Computed values

LaMgPd2P2 (P-3m1); DFT (r2SCAN); superconducting gap Δ 0.32 meV; relative width of the superconducting gap distribution 77 %; London magnetic penetration depth 67 nm; coherence length ξ 200 nm; γ (with electron-phonon mass enhancement) 9.2 mJ/(K² mol of formula units); DOS at E_F summed over both spin channels 0.39 per eV per atom